Simulation summary

compound & space group & system & method & remark & result \\
\hline
Ti2AlN & P63/mmc & MAX phase, (10-10)[-12-10] shear, other stresses relaxed & RPBE & - & τ_true(γ = 1.4%) 1.63 GPa; τ_true(γ = 3.5%) 4.05 GPa; τ_true(γ = 7%) 7.80 GPa; τ_true(γ = 10.5%) 11.1 GPa; τ_true(γ = 14%) 14.2 GPa; τ_true(γ = 17.5%) 17.0 GPa \\
(2×2)-O_hcp/Ru(0001) at θ_O = 0.25 & - & C atom (in CH3; bonded to 3 H, and to Ru of the surface) of reacted Hf(MeCp)2Me(OMe) (split into C13H17HfO (on O) and CH3 (on Ru)), surface coverage 0.57 nm⁻² & r2SCAN ΔSCF on r2SCAN+rVV10 geometries & not checked against measurements; other products may be lower & core-level C 1s binding-energy shift (relative to C bonded to 3 H and Hf in gaseous Hf(MeCp)2Me(OMe), after adding the adsorbate-free surface's work function) -0.40 eV; initial-state part of the C 1s shift (relative to C bonded to 3 H and Hf in gaseous Hf(MeCp)2Me(OMe), after adding the adsorbate-free surface's work function) 2.03 eV; final-state (screening) part of the C 1s shift (relative to C bonded to 3 H and Hf in gaseous Hf(MeCp)2Me(OMe), after adding the adsorbate-free surface's work function) -2.43 eV \\